(11-20) ordered HgS0.5Se0.5 surface [P3m1], 4.3 Å thick film by DFT (PBEsol) -> theoretical band gap 1.4 eV
CoAl2 [I4/mmm], (001) surface, 8.3 Å film by DFT (PBEsol) -> theoretical band gap 0.0 eV
InGaP2 [P3m1], (11-20) surface, 6.0 Å film by HSE06@PBE -> theoretical band gap 1.8 eV [experiment: bulk Ga0.5In0.5P (alloy, F-43m): band gap 1.9 eV (298 K, direct, random alloy (disordered Ga/In))]
NiO4Pt [P2/m] by DFT (PBE) -> theoretical band gap 0.3 eV